Simulation summary

With DFT (LDA), we obtain for a (101)-oriented surface of CaSc2Pt3 (P4/mmm) (12.4-Å-thick slab) a theoretical energy gap of 0.00 eV.

With r2SCAN+D3(BJ), we obtain for a (001)-oriented surface of Cu8Sn (I4/mmm) (7.4-Å-thick slab) a theoretical energy gap of 0.00 eV.

Calculations on RhIr2Te6 (C2/m) with DFT-r2SCAN yield a theoretical energy gap of 0.00 eV.

Calculations on a (110)-oriented surface of Nb3Ru4Al (P4/mmm) (4.3-Å-thick slab) with HISS yield a theoretical energy gap of 0.00 eV.

With r2SCAN+SOC, we obtain for PtCu2 (I41/amd) a theoretical energy gap of 0.00 eV.

Calculations on a (101)-oriented surface of VW4Si3 (I4/mcm) (4.3-Å-thick slab) with DFT-r2SCAN yield a theoretical energy gap of 0.00 eV.

Calculations on a (11-20)-oriented surface of PtAu3 (P-6m2) (5.6-Å-thick slab) with DFT (LDA) yield a theoretical energy gap of 0.00 eV.

Calculations on a film with its surfaces parallel to the (110) planes of Ta2W (thickness ≈ 9 Å, indexed as {611} in the underlying cubic cell) with DFT-HSE06 yield a theoretical energy gap of 0.00 eV.

Calculations on a (010)-oriented surface of LaTaN2O (P21/m) (3.9-Å-thick slab) with r2SCAN+D3(BJ)-ATM yield a theoretical energy gap of 2.97 eV. In the lab, bulk LaTaN2O (phase not stated) shows an optical gap of 2.0 eV (powder, diffuse reflectance onset).

Calculations on a (11-20)-oriented surface of Pb2SnSTe2 (P-3m1) (6.6-Å-thick slab) with DFT-r2SCAN yield a theoretical energy gap of 0.00 eV.

With DFT-HSE06, we obtain for a film with its surfaces parallel to the (010) planes of Ca6Pd5Ag (t_film ≈ 15 Å, surface ∥ parent {110}_cubic, outermost Ca → Sr) a theoretical energy gap of 0.00 eV.

With GW (G₀W₀@r2SCAN), we obtain for LiSnBr3 (R3c) a theoretical energy gap of 4.04 eV.

Calculations on a (100)-oriented surface of Ti4N3 (I4/mmm) (10.4-Å-thick slab) with DFT-r2SCAN yield a theoretical energy gap of 0.00 eV.

With sX-LDA, we obtain for a (110)-oriented surface of cubic LiI (6.3-Å-thick slab) a theoretical energy gap of 3.61 eV. In experiments on bulk LiI (rock salt, Fm-3m), the band gap is 6.1 eV (mostly low-temperature values).

With HSEsol, we obtain for SrMgGe3 (Cmcm) a theoretical energy gap of 0.00 eV.

Calculations on a (001)-oriented surface of RbSb (P212121) (19.1-Å-thick slab) with sX-LDA yield a theoretical energy gap of 0.86 eV. In the lab, bulk RbSb (P212121) shows a band gap of 0.88 eV.